Simulation summary

## Cs2PaF7 in C2/c, holes
r2SCAN + SOC results
remark: The holes are so heavy that they may hop rather than move in bands, which the calculation assumes
Seebeck coefficient at 900 K (doping 1e+18 per cm³): 828 μV/K
Seebeck coefficient at 900 K (doping 1e+19 per cm³): 629 μV/K
Seebeck coefficient at 900 K (doping 1e+20 per cm³): 431 μV/K
Seebeck coefficient at 900 K (doping 1e+21 per cm³): 232 μV/K

## KNd(SO4)2 in P-1, T/K = 300
DFT-r2SCAN results
lattice thermal conductivity: 0.97 W/(m K)
isotopically pure lattice thermal conductivity: 0.98 W/(m K)
lattice thermal conductivity in 100 nm grains: 0.89 W/(m K)
lattice thermal diffusivity: 0.47 mm²/s
isochoric heat capacity: 2.09 MJ/(m³ K)
heat capacity weighted anharmonic linewidth percent of frequency: 5.2

## Al3Te3I in Pnma, at 300 K
r2SCAN+rVV10 results
lattice thermal conductivity (a): 0.66 W/(m K)
lattice thermal conductivity (b): 6.1 W/(m K)
lattice thermal conductivity (c): 0.48 W/(m K)

## CuIn5Se8 in F-43m
r2SCAN+rVV10 results
mean on site force constant (Cu): 46 N/m
mean on site force constant (In): 109 N/m
mean on site force constant (Se): 110 N/m